With DFT (r2SCAN), we obtain for LiYAuGe2 (space group I-4m2) a formation energy per atom of -0.7 eV/atom.
With DFT (r2SCAN), we obtain for LiNiH3 (space group Pm-3m) a formation energy per atom of -0.3 eV/atom.
Calculations on K2Pt3S4 (space group R-3m) with hybrid DFT (HSE06) yield a formation energy per atom of -0.9 eV/atom.
With r2SCAN+rVV10, we obtain for C4Cl6 (space group C2) a formation energy per atom of -0.1 eV/atom.
With DFT (r2SCAN), we obtain for K2PtTe2 (space group Immm) a formation energy per atom of -1.0 eV/atom.
With r2SCAN+rVV10, we obtain for Cs2NaCl3 (space group P6_3/mmc) a formation energy per atom of -2.1 eV/atom.
Calculations on NaB2F7 (space group C2/c) with DFT (PBE) yield a formation energy per atom of -2.9 eV/atom.
With DFT (r2SCAN), we obtain for Cu3MnS4 (space group P-43m) a formation energy per atom of -0.5 eV/atom.
With DFT (r2SCAN), we obtain for GeIrS (space group P2_1/c) a formation energy per atom of -0.5 eV/atom.
With DFT (r2SCAN), we obtain for Sr3Bi2Fe2O9 (space group Fmm2) a formation energy per atom of -2.1 eV/atom.
Calculations on LiCaAgC4 (space group C2) with DFT (r2SCAN) yield a formation energy per atom of 0.2 eV/atom.
With DFT (r2SCAN), we obtain for Li2BeC (space group P4/nmm) a formation energy per atom of 0.2 eV/atom.
With r2SCAN+rVV10, we obtain for Zn(OCN)2 (space group C2/m) a formation energy per atom of -0.6 eV/atom.
With r2SCAN+D4, we obtain for N2S3Cl2 (space group P21) a formation energy per atom of 0.2 eV/atom.
With DFT (r2SCAN), we obtain for YbCl2 (space group Pbca) a formation energy per atom of -2.6 eV/atom. In experiments on it, the formation enthalpy is -191.1 kcal/mol (298 K).
Calculations on K2P4O11 (space group C2) with DFT (r2SCAN) yield a formation energy per atom of -2.3 eV/atom.
With r2SCAN+U, we obtain for BeCoF4 (space group I-4) a formation energy per atom of -2.8 eV/atom.
Calculations on ordered W0.5Mo0.5O3 (space group P2_1) with r2SCAN+U yield a formation energy per atom of -2.0 eV/atom.
Calculations on NiZn11Ga2 (space group C2/m) with DFT (r2SCAN) yield a formation energy per atom of 0.0 eV/atom.
Calculations on Mg2VO3 (space group P-3m1) with DFT (r2SCAN) yield a formation energy per atom of -2.7 eV/atom.
With HSEsol, we obtain for B1 TlCl a formation energy per atom of -1.0 eV/atom. In the lab, TlCl (Pm-3m) shows a formation enthalpy of -204.9 kJ/mol (298 K).
Calculations on Cs2PdClF5 (space group I4mm) with DFT (r2SCAN) yield a formation energy per atom of -2.2 eV/atom.
With r2SCAN+rVV10, we obtain for PbNbS2 (space group P6_3/mmc) a formation energy per atom of -1.1 eV/atom.
With DFT (r2SCAN), we obtain for Sc2MnFe3 (space group P6_3/mmc) a formation energy per atom of -0.1 eV/atom.